Simulation summary

DFT (PBEsol) run on CoFe (P-6m2), (11-20) surface, 3.6 Å film finished: electron work function = 4.3 eV
DFT (PBEsol) run on Ga3AuPt2 (C2) finished: volumetric mass density = 12.72 g/cm^3, average nearest-neighbour interatomic distance = 2.570 Å, length of lattice vector a = 6.849 Å, unit-cell edge length b = 6.154 Å, unit cell dimension c = 4.937 Å, lattice angle β of the conventional cell = 92.76 °